Computed values

formula & symmetry & case & method & ΔEf [eV] \\
\hline
Ca3La2 & R-3m & neutral H interstitial, 35-atom cell, Ca-rich & DFT-PBEsol & -0.78 \\
Nb4IrPd3Si4 & Pm & neutral C interstitial, 24-atom cell, from the pure elements & DFT-r2SCAN & 2.01 \\